Calculated properties

With transition-state theory on ωB97M-V//r2SCAN+rVV10, we obtain for the reaction Ru(CO)3(dmbd·H)* + H2 → Ru(CO)2(dmbd·H)(H2)* + CO on methylated amorphous SiO2 (a model of SiOCH), with 2.8 Si-CH3 and 1.4 OH per nm², carrying the product of O-H* + Ru(dmbd)(CO)3 → O-Ru(CO)3(dmbd·H)* (1.45 nm² cell, gas at 10 Pa) (remark: not checked against measurements; one patch of a glass that a learned potential made; the ligand could probably leave far faster unaided; the saddle may be that of another motion; the slab may have a lower form; with estimated vibrations) a log10 of the rate constant of the reaction from the adsorbed state in s⁻¹ (250 °C) of -0.8.